DFT results

| formula | case | functional | remark | result |
|---|---|---|---|---|
| pair of neutral Cd and La atoms in vacuum | lowest electronic state found, relative to the separate atoms | scalar-relativistic CCSD(T) | not checked against measurements | pair interaction energy at an interatomic distance of 1.6 Å 27.85 eV; pair interaction energy at an interatomic distance of 1.8 Å 14.17 eV; pair interaction energy at an interatomic distance of 2 Å 7.402 eV; pair interaction energy at an interatomic distance of 2.4 Å 1.667 eV; pair interaction energy at an interatomic distance of 2.6 Å 0.670 eV; pair interaction energy at an interatomic distance of 2.8 Å 0.201 eV |
| an isolated pair of neutral Sc and Ba atoms | lowest electronic state found, relative to the separate atoms | scalar-relativistic ωB97M-V | not checked against measurements | pair interaction energy at an interatomic distance of 0.25 Å 11692.6 eV; pair interaction energy at an interatomic distance of 0.3 Å 7515.2 eV; pair interaction energy at an interatomic distance of 0.35 Å 5080.2 eV; pair interaction energy at an interatomic distance of 0.4 Å 3583.0 eV; pair interaction energy at an interatomic distance of 0.45 Å 2616.2 eV; pair interaction energy at an interatomic distance of 0.5 Å 1929.7 eV |
| pair of neutral As and Tc atoms in vacuum | lowest electronic state found, relative to the separate atoms | scalar-relativistic CCSD(T) | not checked against measurements | pair interaction energy at an interatomic distance of 0.45 Å 3002.7 eV; pair interaction energy at an interatomic distance of 0.5 Å 2175.4 eV; pair interaction energy at an interatomic distance of 0.6 Å 1144.5 eV; pair interaction energy at an interatomic distance of 0.7 Å 653.5 eV; pair interaction energy at an interatomic distance of 0.8 Å 399.0 eV; pair interaction energy at an interatomic distance of 0.9 Å 252.5 eV |
| pair of neutral Ne and Pd atoms in vacuum | lowest electronic state found, relative to the separate atoms | scalar-relativistic ωB97M-V | not checked against measurements | pair interaction energy at an interatomic distance of 1.8 Å 1.906 eV; pair interaction energy at an interatomic distance of 2 Å 0.800 eV; pair interaction energy at an interatomic distance of 2.2 Å 0.340 eV; pair interaction energy at an interatomic distance of 2.4 Å 0.141 eV; pair interaction energy at an interatomic distance of 2.6 Å 0.053 eV |
| pair of neutral Lu and Tl atoms in vacuum | lowest electronic state found, relative to the separate atoms | scalar-relativistic Hartree-Fock | not checked against measurements; lacks spin-orbit coupling, which matters here | pair interaction energy at an interatomic distance of 2 Å 6.703 eV; pair interaction energy at an interatomic distance of 2.2 Å 2.780 eV; pair interaction energy at an interatomic distance of 2.4 Å 0.733 eV; pair interaction energy at an interatomic distance of 2.6 Å -0.288 eV |
| pair of neutral Ar and Pb atoms in vacuum | lowest electronic state found, relative to the separate atoms | scalar-relativistic ωB97M-V | not checked against measurements; lacks spin-orbit coupling, which matters here | pair interaction energy at an interatomic distance of 2.8 Å 0.110 eV; pair interaction energy at an interatomic distance of 3 Å -0.002 eV |
| an isolated pair of neutral S and Zn atoms | lowest electronic state found, relative to the separate atoms | scalar-relativistic MP2 | not checked against measurements | pair interaction energy at an interatomic distance of 0.5 Å 933.2 eV; pair interaction energy at an interatomic distance of 0.6 Å 521.2 eV; pair interaction energy at an interatomic distance of 0.7 Å 288.0 eV; pair interaction energy at an interatomic distance of 0.8 Å 166.1 eV; pair interaction energy at an interatomic distance of 0.9 Å 100.5 eV; pair interaction energy at an interatomic distance of 1 Å 63.05 eV |
| pair of neutral Ga and Ta atoms in vacuum | lowest electronic state found, relative to the separate atoms | scalar-relativistic LDA | not checked against measurements; lacks spin-orbit coupling, which matters here | pair interaction energy at an interatomic distance of 1 Å 164.8 eV; pair interaction energy at an interatomic distance of 1.1 Å 103.1 eV; pair interaction energy at an interatomic distance of 1.2 Å 65.08 eV; pair interaction energy at an interatomic distance of 1.3 Å 41.37 eV; pair interaction energy at an interatomic distance of 1.4 Å 26.05 eV; pair interaction energy at an interatomic distance of 1.5 Å 16.17 eV |
| pair of neutral Na and Y atoms in vacuum | lowest electronic state found, relative to the separate atoms | scalar-relativistic Hartree-Fock | not checked against measurements | pair interaction energy at an interatomic distance of 3 Å 0.344 eV |
| an isolated pair of neutral H and Br atoms | lowest electronic state found, relative to the separate atoms | scalar-relativistic LDA | not checked against measurements | pair interaction energy at an interatomic distance of 0.6 Å 46.96 eV; pair interaction energy at an interatomic distance of 0.7 Å 25.62 eV; pair interaction energy at an interatomic distance of 0.8 Å 12.77 eV; pair interaction energy at an interatomic distance of 0.9 Å 5.045 eV; pair interaction energy at an interatomic distance of 1 Å 0.462 eV; pair interaction energy at an interatomic distance of 1.1 Å -2.188 eV |
| pair of neutral In and Te atoms in vacuum | lowest electronic state found, relative to the separate atoms | scalar-relativistic r2SCAN | not checked against measurements | pair interaction energy at an interatomic distance of 2.4 Å -2.490 eV |
| pair of neutral Zn and Os atoms in vacuum | lowest electronic state found, relative to the separate atoms | scalar-relativistic ωB97M-V | not checked against measurements | pair interaction energy at an interatomic distance of 0.8 Å 447.3 eV; pair interaction energy at an interatomic distance of 0.9 Å 267.9 eV |
| pair of neutral Si and Hg atoms in vacuum | lowest electronic state found, relative to the separate atoms | scalar-relativistic Hartree-Fock | not checked against measurements | pair interaction energy at an interatomic distance of 1.2 Å 56.19 eV; pair interaction energy at an interatomic distance of 1.3 Å 37.05 eV; pair interaction energy at an interatomic distance of 1.4 Å 24.70 eV; pair interaction energy at an interatomic distance of 1.5 Å 16.55 eV; pair interaction energy at an interatomic distance of 1.6 Å 11.09 eV; pair interaction energy at an interatomic distance of 1.8 Å 4.888 eV |
| pair of neutral Mg and Re atoms in vacuum | lowest electronic state found, relative to the separate atoms | scalar-relativistic Hartree-Fock | not checked against measurements; lacks spin-orbit coupling, which matters here | pair interaction energy at an interatomic distance of 2.6 Å 0.948 eV |
| pair of neutral Al and Si atoms in vacuum | lowest electronic state found, relative to the separate atoms | scalar-relativistic LDA | not checked against measurements | pair interaction energy at an interatomic distance of 0.4 Å 877.2 eV; pair interaction energy at an interatomic distance of 0.45 Å 676.8 eV; pair interaction energy at an interatomic distance of 0.5 Å 523.6 eV; pair interaction energy at an interatomic distance of 0.6 Å 295.7 eV; pair interaction energy at an interatomic distance of 0.7 Å 173.9 eV; pair interaction energy at an interatomic distance of 0.8 Å 108.0 eV |
| pair of neutral Sc and Ru atoms in vacuum | lowest electronic state found, relative to the separate atoms | scalar-relativistic Hartree-Fock | not checked against measurements | pair interaction energy at an interatomic distance of 0.6 Å 914.6 eV; pair interaction energy at an interatomic distance of 0.7 Å 532.4 eV; pair interaction energy at an interatomic distance of 0.8 Å 305.2 eV; pair interaction energy at an interatomic distance of 0.9 Å 178.9 eV; pair interaction energy at an interatomic distance of 1 Å 107.7 eV; pair interaction energy at an interatomic distance of 1.1 Å 65.93 eV |
| pair of neutral Mg and Os atoms in vacuum | lowest electronic state found, relative to the separate atoms | scalar-relativistic LDA | not checked against measurements; lacks spin-orbit coupling, which matters here | pair interaction energy at an interatomic distance of 0.9 Å 164.5 eV; pair interaction energy at an interatomic distance of 1 Å 103.6 eV; pair interaction energy at an interatomic distance of 1.1 Å 65.24 eV; pair interaction energy at an interatomic distance of 1.2 Å 41.38 eV; pair interaction energy at an interatomic distance of 1.3 Å 26.69 eV; pair interaction energy at an interatomic distance of 1.4 Å 17.65 eV |
| pair of neutral Si and Os atoms in vacuum | lowest electronic state found, relative to the separate atoms | scalar-relativistic CCSD(T) | not checked against measurements; lacks spin-orbit coupling, which matters here | pair interaction energy at an interatomic distance of 1.5 Å 8.600 eV; pair interaction energy at an interatomic distance of 1.6 Å 3.513 eV; pair interaction energy at an interatomic distance of 1.8 Å -2.198 eV; pair interaction energy at an interatomic distance of 2 Å -4.001 eV |
| pair of neutral Si and Ag atoms in vacuum | lowest electronic state found, relative to the separate atoms | scalar-relativistic LDA | not checked against measurements | pair interaction energy at an interatomic distance of 1.8 Å -0.418 eV; pair interaction energy at an interatomic distance of 2 Å -2.149 eV; pair interaction energy at an interatomic distance of 2.2 Å -2.683 eV |
| pair of neutral Ni and Zr atoms in vacuum | lowest electronic state found, relative to the separate atoms | scalar-relativistic ωB97M-V | not checked against measurements | pair interaction energy at an interatomic distance of 2 Å -1.339 eV |
| pair of neutral C and Sr atoms in vacuum | lowest electronic state found, relative to the separate atoms | scalar-relativistic MP2 | not checked against measurements | pair interaction energy at an interatomic distance of 1.5 Å 3.401 eV; pair interaction energy at an interatomic distance of 1.6 Å 1.886 eV; pair interaction energy at an interatomic distance of 1.8 Å 0.362 eV; pair interaction energy at an interatomic distance of 2 Å -1.062 eV |
| an isolated pair of neutral P and Tc atoms | lowest electronic state found, relative to the separate atoms | scalar-relativistic PBE0 | not checked against measurements | pair interaction energy at an interatomic distance of 0.2 Å 11588.1 eV; pair interaction energy at an interatomic distance of 0.25 Å 7093.9 eV; pair interaction energy at an interatomic distance of 0.3 Å 4653.7 eV; pair interaction energy at an interatomic distance of 0.35 Å 3238.0 eV; pair interaction energy at an interatomic distance of 0.4 Å 2311.6 eV; pair interaction energy at an interatomic distance of 0.45 Å 1649.6 eV |
| pair of neutral F and Ru atoms in vacuum | lowest electronic state found, relative to the separate atoms | scalar-relativistic CCSD(T) | not checked against measurements | pair interaction energy at an interatomic distance of 1.3 Å 6.855 eV; pair interaction energy at an interatomic distance of 1.4 Å 1.887 eV; pair interaction energy at an interatomic distance of 1.5 Å -1.000 eV |
| pair of neutral B and Na atoms in vacuum | lowest electronic state found, relative to the separate atoms | scalar-relativistic LDA | not checked against measurements | pair interaction energy at an interatomic distance of 1.2 Å 7.943 eV; pair interaction energy at an interatomic distance of 1.3 Å 5.638 eV; pair interaction energy at an interatomic distance of 1.4 Å 3.876 eV; pair interaction energy at an interatomic distance of 1.5 Å 2.517 eV; pair interaction energy at an interatomic distance of 1.6 Å 1.484 eV; pair interaction energy at an interatomic distance of 1.8 Å 0.180 eV |